DFT results

According to SevenNet-l3i5+D3(BJ) (machine-learned potential), Mg2GeSnO6 (Cc) has a shear modulus (Hill average) of 36.74 GPa, a Young's modulus (Hill average) of 96.85 GPa, a Poisson's ratio (Hill average) of 0.318, a longitudinal speed of sound in a polycrystal of 5.642 km/s, a transverse speed of sound in a polycrystal of 2.913 km/s and an elastic Debye temperature of 414.2 K. According to PET-OMat-S (machine-learned potential), Ni₃PdSi₄ (No. 6) has a shear modulus (Hill average) of 60.02 GPa and a Young's modulus (Hill average) of 159.8 GPa.